Simulation summary

Compound  Space group  Theory  Nearest neighbours (Ga–Ga) [Å]  Nearest neighbours (Ce–Cl) [Å]
Ga$_4$Ce$_3$Cl  I4/mcm, No. 140  r2SCAN  2.59  2.81